DFT results

r2SCAN+rVV10 gives monoclinic Rb7Th2PSe10 (Cm) a bulk modulus of 22 GPa.
r2SCAN meta-GGA gives La5Ru4As4O6 (I4/mmm) a bulk modulus of 82 GPa.
r2SCAN meta-GGA gives rhombohedral Ga2SiS (R3m) a bulk modulus of 66 GPa.
r2SCAN+U gives tetragonal Y2Cr2O7 (I41/a) a bulk modulus of 209 GPa.
r2SCAN meta-GGA predicts that chalcopyrite CdGeP2 (I-42d) has a bulk modulus of 74 GPa.
r2SCAN+rVV10 gives SrSe3 (P4/n) a bulk modulus of 40 GPa.
r2SCAN+U predicts that monoclinic ordered NiTa0.25Nb0.75SbO6 (P2) has a bulk modulus of 195 GPa.
r2SCAN meta-GGA predicts that tetragonal TaNb2Al (P42/mmc) has a bulk modulus of 173 GPa.
DFT (PBEsol) gives rhombohedral AgIn6Se7 (R-3) a bulk modulus of 65 GPa.
r2SCAN meta-GGA predicts that MgZrTi2N4 (P4/mmm) has a bulk modulus of 255 GPa.
r2SCAN meta-GGA predicts that tetragonal Lu3Mg2GaTi2O12 (I41/acd) has a bulk modulus of 160 GPa.
r2SCAN+rVV10 predicts that orthorhombic Tl4RaSe7 (Pmn21) has a bulk modulus of 27 GPa.
r2SCAN+rVV10 gives orthorhombic CoO(OH) (Pnma) a bulk modulus of 147 GPa.
r2SCAN meta-GGA predicts that rhombohedral ordered Sn0.75Ge0.25Te (R3m) has a bulk modulus of 30 GPa.
r2SCAN+rVV10 gives CsAgIn2Te4 (C2/c) a bulk modulus of 25 GPa.
r2SCAN meta-GGA gives Ge4WO11 (P-1) a bulk modulus of 203 GPa.
r2SCAN meta-GGA gives Sn2IrO6 (P42/mnm) a bulk modulus of 229 GPa.
r2SCAN+rVV10 predicts that orthorhombic ordered Mg0.2Zn0.8S (Imm2) has a bulk modulus of 77 GPa.
DFT (PBEsol) predicts that tetragonal MgTi4N5 (I4/m) has a bulk modulus of 273 GPa.
r2SCAN+rVV10 gives Cs2PdC2 (P-3m1) a bulk modulus of 34 GPa.
r2SCAN+U predicts that tetragonal FeSbO4 (I41md) has a bulk modulus of 206 GPa.
r2SCAN meta-GGA predicts that RuP (P-1) has a bulk modulus of 218 GPa.
r2SCAN meta-GGA gives trigonal MgGa2N2 (P3m1) a bulk modulus of 133 GPa.
r2SCAN meta-GGA gives rhombohedral LiBa2Sr2CeCd4As7 (R3m) a bulk modulus of 51 GPa.